compound & symmetry & system & theory & remark & result \\
\hline
CuLa4O7 & #12 & uniaxial [100] strain of -1.6% & PBEsol+DMFT & - & maximum PM-phase persistent d-shell moment 0.095 μB; largest equal-time local magnetic moment of any d shell 0.741 μB; m*/m_band 1.386 \\
CuGdO3 & #167 & - & PBEsol+DMFT & - & maximum PM-phase persistent d-shell moment 0.119 μB; largest equal-time local magnetic moment of any d shell 0.947 μB; m*/m_band 1.332 \\
Nb4GaC2 & R-3m & - & PBEsol+DMFT & - & maximum PM-phase persistent d-shell moment 0.087 μB; largest equal-time local magnetic moment of any d shell 1.698 μB; m*/m_band 1.086 \\
S4TiW & #8 & - & PBEsol+DMFT & - & maximum PM-phase persistent d-shell moment 0.107 μB; largest equal-time local magnetic moment of any d shell 1.514 μB; m*/m_band 1.042 \\
CGeLaMo2Si & #99 & - & PBEsol+DMFT & - & maximum PM-phase persistent d-shell moment 0.137 μB; largest equal-time local magnetic moment of any d shell 1.727 μB; m*/m_band 1.108 \\
Mn3NiPt4 & #65 & uniaxial [100] strain of +1.2% & PBEsol+DMFT & - & maximum PM-phase persistent d-shell moment 3.781 μB; largest equal-time local magnetic moment of any d shell 3.912 μB \\
nickel titanate & #155 & - & PBEsol+DMFT & not the ground state & maximum PM-phase persistent d-shell moment 1.850 μB; largest equal-time local magnetic moment of any d shell 1.896 μB \\
BaCu2O3 & #65 & - & PBEsol+DMFT & - & maximum PM-phase persistent d-shell moment 0.786 μB; largest equal-time local magnetic moment of any d shell 0.918 μB \\
Au2Mn & #139 & - & PBEsol+DMFT & - & maximum PM-phase persistent d-shell moment 3.828 μB; largest equal-time local magnetic moment of any d shell 3.925 μB \\
Ti2Br5Cl & Amm2 & - & PBEsol+DMFT & - & maximum PM-phase persistent d-shell moment 0.553 μB; largest equal-time local magnetic moment of any d shell 1.453 μB; m*/m_band 1.662 \\
Al3Cr4 & #139 & +0.8% (001) biaxial strain & PBEsol+DMFT & - & maximum PM-phase persistent d-shell moment 0.690 μB; largest equal-time local magnetic moment of any d shell 2.174 μB; m*/m_band 1.619 \\
anti-CdI2-type dititanium oxide & - & uniaxial [0001] strain of +1% & PBEsol+DMFT & - & maximum PM-phase persistent d-shell moment 0.092 μB; largest equal-time local magnetic moment of any d shell 1.576 μB; m*/m_band 1.226 \\
CrVMoN3 & P3m1 & - & PBEsol+DMFT & - & maximum PM-phase persistent d-shell moment 1.707 μB; largest equal-time local magnetic moment of any d shell 2.391 μB \\
LuMoO4 & #15 & - & PBEsol+DMFT & - & maximum PM-phase persistent d-shell moment 0.860 μB; largest equal-time local magnetic moment of any d shell 1.640 μB; m*/m_band 3.578 \\
Fe4Ir & #87 & +1.2% (100) biaxial strain & PBEsol+DMFT & - & maximum PM-phase persistent d-shell moment 2.039 μB; largest equal-time local magnetic moment of any d shell 2.480 μB \\
NbSe2Te2Zr & #164 & - & PBEsol+DMFT & - & maximum PM-phase persistent d-shell moment 0.319 μB; largest equal-time local magnetic moment of any d shell 1.738 μB; m*/m_band 1.152 \\